Calculated properties

When SnGeTe₃ (P2₁/c) is calculated with hybrid DFT (HSE06), the computed smallest direct gap is 0.893 eV.
We ran N12 on InScN2 (P-6m2) and found that its volume is 13.8 Å³/atom.